crystal, symmetry, functional, result
cubic Mn₄Rb₈F₁₉, Pm3̄m, HSE06, largest site-resolved magnetic moment 4.23 μB; magnetisation μ0M 0.14 T; ferromagnetic stabilization energy relative to the lowest competing magnetic order -36 meV per magnetic atom
hexagonal Au₂Fe₆NbGe₄, P6/mmm, r²SCAN, crystallographic density Dx 9.82 g/cm³; E_compound − E_competing phases 97 meV atom⁻¹; atomisation energy per atom 4.39 eV per atom; DOS(EF) 0.35 per eV per atom